First-principles data

1. orthorhombic Mn$_{2}$Co$_{2}$PdNi$_{3}$ [Pmm2, #25]: PBEsol formation energy 0.0 eV/atom
2. rhombohedral CdZn$_{3}$Se$_{4}$ [R3m, #160]: MACE-MPA-0 (machine-learned potential) formation energy -0.7 eV/atom
3. rhombohedral TaBGe$_{2}$ [R3m, #160]: PBEsol formation energy 0.1 eV/atom
4. tetragonal Na$_{5}$NiSN$_{2}$ [P4/mmm, #123]: PBEsol formation energy -0.2 eV/atom
5. spinel MgIn$_{2}$O$_{4}$: PBEsol formation energy -2.0 eV/atom
6. Cd7HgSe8 [P3m1]: LDA (remark: doubtful: it includes the strain energy of another functional's geometry) formation energy -0.5 eV/atom
7. orthorhombic Co$_{2}$Te$_{2}$O$_{9}$ [Fdd2, #43]: PBE+U formation energy -1.1 eV/atom
8. monoclinic Ir$_{4}$SiGe$_{3}$ [Pm, #6]: r2SCAN formation energy -0.4 eV/atom
9. trigonal MoVS$_{3}$Se [P3m1, #156]: PBE (remark: doubtful: it includes the strain energy of another functional's geometry) formation energy -0.8 eV/atom
10. hexagonal SiSn [P6$_{3}$/mmc, #194]: optB88-vdW (remark: doubtful: it includes the strain energy of another functional's geometry) formation energy 0.4 eV/atom
11. trigonal W$_{4}$S$_{3}$Se$_{5}$ [P3m1, #156], P3m1 site ordering, fraction of unlike pairs = 30%: PBE+D3(BJ) formation energy -0.7 eV/atom
12. rhombohedral LaBiAl$_{2}$O$_{6}$ [R32, #155]: LDA formation energy -3.0 eV/atom
13. orthorhombic Fe$_{2}$PtNi [Cmmm, #65]: PBE (remark: doubtful: it includes the strain energy of another functional's geometry) formation energy -0.1 eV/atom
14. Fe2CoPdB2 [Cm]: SevenNet-0 (machine-learned potential) formation energy -0.2 eV/atom
15. tetragonal Ga$_{4}$AlP$_{5}$ [I$\bar{4}$m2, #119]: MACE-MPA-0+D3(BJ) (machine-learned potential) formation energy -0.4 eV/atom
16. tetragonal EuCo$_{4}$C$_{4}$ [P4$_{2}$/nmc, #137]: PBE+U formation energy 0.3 eV/atom
17. orthorhombic TiTa$_{2}$NbSi$_{8}$ [Pmm2, #25]: revTPSS (remark: doubtful: it includes the strain energy of another functional's geometry) formation energy -0.5 eV/atom
18. tetragonal WO$_{3}$ [P4/nmm, #129]: PBEsol formation energy -2.2 eV/atom; vs experimental value: WO3 (monoclinic, P21/c): formation enthalpy = -842.7 kJ/mol, or -2.184 eV/atom (298 K)
19. rhombohedral Sb$_{2}$SeTe$_{2}$ [R3m, #160]: rev-vdW-DF2 formation energy -0.2 eV/atom
20. orthorhombic GaAl [Cmmm, #65]: PBE (remark: doubtful: it includes the strain energy of another functional's geometry) formation energy 0.0 eV/atom
21. rhombohedral Tl$_{2}$NiC$_{2}$O$_{6}$ [R$\bar{3}$, #148]: PBE+U formation energy -1.6 eV/atom
22. orthorhombic Sn$_{2}$LaTaO$_{6}$ [Pmm2, #25]: PBEsol formation energy -2.3 eV/atom
23. WSiO4 [P-421m]: TPSS formation energy -2.1 eV/atom
24. PtNi2 [P21/m], spins ferromagnetic: PBE formation energy 0.0 eV/atom
25. tetragonal V$_{2}$CO [P4/mmm, #123]: PBE (remark: not the ground state) formation energy -1.0 eV/atom
26. hexagonal BaZrIr$_{6}$Si$_{4}$ [P6/mmm, #191]: PBE formation energy -0.6 eV/atom
27. rhombohedral SnHgTiTe$_{4}$ [R3m, #160]: LDA (remark: doubtful: it includes the strain energy of another functional's geometry) formation energy -0.2 eV/atom
28. monoclinic SnZnS$_{2}$ [Pm, #6]: rVV10 formation energy -0.6 eV/atom
29. Ba2SrHf3O9 [P4/mmm]: r2SCAN (remark: doubtful: it includes the strain energy of another functional's geometry) formation energy -3.7 eV/atom
30. orthorhombic HfNb$_{3}$O$_{8}$ [Cmmm, #65]: LAK (remark: doubtful: it includes the strain energy of another functional's geometry) formation energy -3.1 eV/atom
31. Hf2I3Br3 [Pm]: LDA (remark: doubtful: it includes the strain energy of another functional's geometry) formation energy -1.5 eV/atom
32. orthorhombic La$_{2}$ScAl$_{3}$O$_{9}$ [Cmmm, #65]: PBE formation energy -3.2 eV/atom